First-principles data

When Zn2GeSiN4 (001) (P2_1, #4) (outermost layer N, subsurface ZnGe, from the bulk band edges) is calculated with HSE06, the electron affinity is 2.84 eV. When the (001) surface of RuPS (P21/c) (ending in P over S, from the bulk band edges) is calculated with r2SCAN, the electron affinity is 4.88 eV. We ran HSE06 on BaRu2O6 (10-11) (P-31m, #162) (outermost layer 2 O, subsurface Ru, from the bulk band edges) and found that its electron affinity is 4.55 eV. We ran r2SCAN on the (111) surface of γ-Ge3N4 (Fd-3m) (ending in half a plane of Ge over 4 N, from the bulk band edges) and found that its electron affinity is 3.34 eV. We ran r²SCAN+U+rVV10 on CdI2-type VI2 (10-13) (outermost layer I, subsurface I, V and I, from the bulk band edges) and found that its electron affinity is 3.45 eV. When ZnMo2O4 (110) (Fd-3m, #227) (outermost layer half a layer of MoO2, subsurface ZnMoO2, MoO2 and ZnMoO2, from the bulk band edges) is calculated with r²SCAN+U, the electron affinity is 2.29 eV. When Sr2LaSbO6 (001) (P2_1/c, #14) (outermost layer O, subsurface 2 Sr, O, 2 O, LaSb, 2 O, O, 2 Sr, O and O, from the bulk band edges) is calculated with HSE06, the electron affinity is -0.34 eV. When Ge5Si11 (001) (Cm, #8) (outermost layer half a layer of Ge, subsurface Ge and Ge, from the bulk band edges) is calculated with HSE06, the electron affinity is 3.82 eV.